harmonic transition-state theory on optB88-vdW//rev-vdW-DF2 predicts that the reaction Ru(dmbd)(CO)3* → Ru(dmbd)(CO)2* + CO* on Ru(10-15) precovered with 5.9 CO per nm² (1.69 nm² cell, dmbd: 2,3-dimethylbutadiene) (remark: the same calculation in rev-vdW-DF2 missed its lab check on clean surfaces' barriers; any barrier to entering the layer is left out; no saddle, and the path may rise further; may be too fast, as any rise to the separated fragments isn't counted) has a log10 of the reactive uptake coefficient at 300 °C, excluding site blocking by the layer of 0.0.

harmonic transition-state theory on r²SCAN+rVV10//rev-vdW-DF2 predicts that the reaction Ir(CH2CHCHCH2)(Cp)* → Ir(CH2CHCHCH2)* + (Cp)* on Ir(211) precovered with 7.7 NH per nm² (1.82 nm² cell) (remark: the same calculation in rev-vdW-DF2 missed its lab check on clean surfaces' barriers; any barrier to entering the layer is left out; may be too fast, as any rise to the separated fragments isn't counted) has a log10 of the reactive uptake coefficient at 300 °C, excluding site blocking by the layer of 0.0.

harmonic transition-state theory on optB88-vdW//rev-vdW-DF2 predicts that *(CH3)3CNH2 → *CH3C(CH2)(CH3)NH2 + *H on Rh(111) predosed with chlorine to 6.0 atoms nm⁻² (1.01 nm² cell) (remark: the same calculation in rev-vdW-DF2 missed its lab check on clean surfaces' barriers; the barrier may be too high, as the path starts above the reactants' lowest state; any barrier to entering the layer is left out; may be too fast, as any rise to the separated fragments isn't counted) has a log10 of the reactive uptake coefficient at 300 °C, excluding site blocking by the layer of -0.5.

harmonic transition-state theory on optB88-vdW//rev-vdW-DF2 gives the reaction Cu(Me-amd)* → Cu(CH3NC(CH3)NCH2)* + H* on Al-terminated θ-CuAl2(001) precovered with 6.2 C2H5 per nm² (1.46 nm² cell, Me-amd: N,N'-dimethylacetamidinate) (remark: the same calculation in rev-vdW-DF2 missed its lab check on clean surfaces' barriers; the layer has a lower arrangement that the search missed; the surface itself rearranges; the layer rearranges into a higher form than its reference, and a lower one may exist; may be too fast, as any rise to the separated fragments isn't counted) a log10 of the reactive uptake coefficient at 300 °C, excluding site blocking by the layer of 0.0.